DFT results

HSE06@PBE predicts that the BiCdS<sub>2</sub>Br (100) surface in C2/m (slab thickness = 6.6 Å) has an electron affinity χ of 3.90 eV.
PET-OMAD-S (machine-learned potential) predicts that a neutral Al vacancy in BaAl2 in Fd-3m (24-atom cell, Al-rich) has a formation energy of 0.89 eV.
rev-vdW-DF2 predicts that a sheet of Sb2Ge3O9 in P63/m (1 layer) has a valence band maximum below the vacuum level of 6.52 eV.
GGA-PBE predicts that Ge2Sb2Te5 in Cm (remark: doubtful: it includes the strain energy of another functional's geometry) has a formation energy from the elements of -0.05 eV per atom. Experimentally, Ge2Sb2Te5 (layered tetradymite-like, P-3m1) has a formation enthalpy of -96.16 kJ/mol (298 K, silver-saturated, extrapolated from 455-505 K, EMF of galvanic cells).
HSE06 gives the (010) facet of KScBr<sub>4</sub> (potassium scandium bromide) in Cmmm (slab thickness = 21.2 Å) a theoretical energy band gap of 3.76 eV.
GGA-PBE gives Ga<sub>4</sub>AlP<sub>5</sub> (gallium aluminum phosphide) in Imm2 a formation energy from the elements of -0.47 eV per atom.
PET-OMat-S (machine-learned potential) gives the (110) facet of β-brass (ZnCu) in Pm-3m (slab thickness = 6.2 Å) a surface energy per unit area of 1.08 J m-2.
GGA-PBEsol gives Ru<sub>2</sub>AlGe (ruthenium aluminum germanide) in P4/mmm (remark: doubtful) an average DOS within approximately ±0.4 eV of the Fermi level of 0.461 states/eV per atom.
rev-vdW-DF2 predicts that a two-dimensional (2D) nanosheet of ScNbS<sub>4</sub> (scandium niobium sulfide) in P2/m (1L) has a work function of 6.25 eV.
GGA-PBEsol gives the neutral O vacancy (next to 3 In and 1 Zn) in InGaZnO<sub>4</sub> (indium gallium zinc oxide) in R3m (28-atom simulation cell) an average outward displacement of the defect's nearest neighbors of -0.097 Å and a maximum change in position of a host atom of 0.271 Å.
PBE+SOC predicts that the (110) facet of YScAs<sub>2</sub> (yttrium scandium arsenide) in P4/mmm (slab thickness = 11.2 Å) has an average DOS within approximately ±0.2 eV of the Fermi level of 0.090 states/eV per atom.
GGA-PBE predicts that the (11-20) facet of IrNi<sub>3</sub> intermetallic in R-3m (slab thickness = 5.2 Å) has a net spin moment of 0.55 μ_B/atom.
GW (G₀W₀@PBE) gives SrTiO<sub>3</sub> (strontium titanium oxide) in P4/mbm a theoretical energy band gap of 3.35 eV. Experiment gives SrTiO3 (Pm-3m) a band gap of 3.2 eV (298 K).
MACE-MPA-0+D3(BJ) (machine-learned potential) predicts that LaLu5Sc2O12 in Cm has a Debye temperature Θ<sub>D</sub> from the average sound velocity of 377.3 K.
revPBE predicts that the Al<sub>2</sub>NP (11-20) surface in R3m (slab thickness = 7.0 Å) has an electron affinity χ of 3.79 eV.
GGA-PBE gives the D011 nickel trialuminide (010) surface (slab thickness = 3.7 Å) a work function of 4.15 eV.
HSEsol gives a Bi substitutional on S in Li<sub>2</sub>S (dilithium sulfide) in Immm (+3.6% biaxial strain in the (110) plane, 1/8 doping) (remark: doubtful) a net magnetic moment of the simulation cell (spin only) of 0.251 μB and a maximum atom-resolved spin moment of 0.095 μB.
GGA-PBEsol predicts that the neutral Ag vacancy in Li<sub>3</sub>Ag intermetallic in Fm-3m (32-atom simulation cell) has an average DOS within approximately ±0.4 eV of the Fermi level of 0.369 states/eV per atom.
PET-OMat-S (machine-learned potential) gives Ni<sub>3</sub>Sb<sub>4</sub> (nickel antimonide) in C2/m a lowest zone-center optical phonon frequency (negative if imaginary) of 81.06 cm^-1.
r²SCAN gives In<sub>4</sub>Te<sub>3</sub> (tetraindium tritelluride) in R-3m an average DOS within approximately ±0.4 eV of the Fermi level of 0.406 states/eV per atom.
LDA gives a neutral W vacancy (next to 3 S and 3 Se) in W2SSe3 in P3m1 (24-atom cell, from the pure elements) (remark: doubtful: it includes the strain energy of another functional's geometry) a formation energy of 5.38 eV.
GGA-PBE gives the rutile chromium(IV) oxide (001) surface in P4<sub>2</sub>/mnm (slab thickness = 7.2 Å) (remark: doubtful: the average over energy may be far from the value at the Fermi level itself, and can even change the other way) a near-E<sub>F</sub> spin polarization of 96.39 %.
SevenNet-0 (machine-learned potential) gives a Ga substitutional on Zn in MgZnF<sub>4</sub> (magnesium zinc fluoride) in Cmmm (biaxial ε<sub>∥</sub> = -2% on (001) ≡ {001}_tet, doping level 1/4) an energy of substitution of 0.60 eV.
LDA predicts that neutral Si on the Mg site in akimotoite (magnesium metasilicate) (40-atom supercell, referenced to the pure elements) has a formation energy of 6.03 eV.
HSE06@PBE gives the (0001) facet of low quartz (silicon(IV) oxide) (slab thickness = 7.3 Å) an electron affinity χ of 4.34 eV. When SiO2 (amorphous) is measured, the electron affinity is 0.9 eV (298 K).
GGA-PBEsol predicts that K<sub>4</sub>IBr<sub>2</sub>Cl in I4/mmm has an electron effective mass m* of 0.33 m₀.
r²SCAN gives the Zn<sub>2</sub>Hg<sub>3</sub>SeTe<sub>4</sub> (010) surface in Cm (slab thickness = 9.0 Å) an electron affinity χ of 4.20 eV.
HSE03 gives ZrV2O6H2 in P-3m1 a theoretical E<sub>g</sub> (direct) of 4.104 eV.
GGA-PBE predicts that a Ga substitutional on Si in NbSiC<sub>2</sub> in P6<sub>3</sub>mc (1-in-8 replacement) has a lattice constant a of 3.234 Å, a c lattice constant of 11.08 Å and a change in cell volume per atom of 1.167 %.
GGA-PBEsol gives a Ni substitutional on Co (next to 6 Co, 1 Ge and 6 Si) in Co<sub>4</sub>GeSi<sub>3</sub> in R3 (1-in-16 replacement) a theoretical energy gap between occupied and unoccupied states of 0.000 eV.
WC predicts that the (11-20) facet of MgCdSe<sub>2</sub> (magnesium cadmium selenide) in R3m (slab thickness = 8.5 Å) (remark: doubtful: it includes the strain energy of another functional's geometry) has a surface energy per unit area of 0.40 J m-2.
MACE-MPA-0 (machine-learned potential) gives neutral interstitial Zr in PtZrSe<sub>3</sub>Te in P3m1 (24-atom supercell, referenced to the pure elements) (remark: doubtful: it includes the strain energy of another functional's geometry) a formation energy of -1.52 eV.